Calculated properties

With DFT (r2SCAN), we obtain for the Ni-Cu-Zn compound Ni3Cu4Zn2 (No. 12) an interband ε2 at 3 eV of 10 and an interband ε2 at 5 eV of 7.5.